- Cu interstitial in carbon-doped oxide (SiCOH) with CH3:Si = 2:3, 0 charge state, average over supercells: r2SCAN (remark: the glass is a bond-switching model; charge or spin leaves the guest in some cells) E$_{strain}$ of the glass (transition state of migration) 3.05 eV